Computed values

## [Ce(C4H5O6)(H2O)6]3+ cation in aqueous media, dodecahedral, singlet, ligand bound by 1 alcohol O and 1 carboxyl O, protonated at alcohol O and carboxyl O ×2; ligand, in any protonation state: L-tartrate
ωB97M-V/SMD//B3LYP-D4 with no outer waters results
Wiberg bond order from Ce to the ligand's alcohol O: 1.31
Ce–O(carboxyl) Wiberg bond index: 0.38
lowest Wiberg index between cerium and an aqua ligand: 0.38
Ce–H₂O Wiberg bond order (highest value): 0.45